DFT results

Ba2S3 [I41md], +1.5% uniaxial strain along [001] by DFT (PBEsol) -> lowest zone-center optical phonon frequency (negative if imaginary) 31.35 cm^-1, direction-averaged optical dielectric constant 5.636, polarization-averaged long-wavelength refractive index 2.374
KCl by PBE0@PBE -> calculated bandgap energy 7.1 eV [measured: band gap = 8.4 eV (rocksalt)]
α-PbO2-type GeO2 by PBE+D3 -> CBM effective mass 0.18 m_0
monoclinic ordered GaTe0.5Se0.25S0.25 [Pm, #6] by MACE-MPA-0+D3(BJ) (machine-learned potential) (remark: without LO-TO splitting) -> highest Γ-point phonon frequency 281 cm^-1
tetragonal ordered Ba0.5Sr0.5HfO3 [P4/mmm, #123] by DFT (PBEsol) (remark: doubtful) -> directionally averaged hole effective mass (harmonic mean) 1.214 m_0
orthorhombic Sr3ZrSn2O9 [Cmmm, #65], biaxial ε_∥ = +2%, (010) plane by PET-OMAD-S (machine-learned potential) -> V/N 14 Å³ per atom
orthorhombic AgCd2CCl [Pmm2, #25], Pmm2 ordering by PET-OMAD-S (machine-learned potential) -> ΔE relative to the P4mm configuration -0.026 meV per atom
rhombohedral InP [R-3m, #166] by GFN1-xTB (tight binding) -> c44 17.86 GPa
Zn7HgSe6Te2 [Amm2] by PET-OMAD-S (machine-learned potential) -> bulk modulus B_0 57 GPa
tetragonal LiCuIn2S4 [I-4, #82] by DFT (PBE) -> lowest zone-center optical phonon frequency (negative if imaginary) 76.08 cm^-1
trigonal Co3Pd4Sn4 [P3m1, #156] by SevenNet-0 (machine-learned potential) (remark: without LO-TO splitting) -> highest Γ-point phonon frequency 210 cm^-1
rhombohedral MgPbO3 [R3c, #161] by MACE-MPA-0 (machine-learned potential) -> c44 64.42 GPa, polycrystalline Poisson's ratio ν (Hill average) 0.276, longitudinal sound velocity v_l (polycrystalline) 5.294 km/s, transverse sound velocity v_t of the polycrystalline aggregate 2.943 km/s, θ_D^el 420.5 K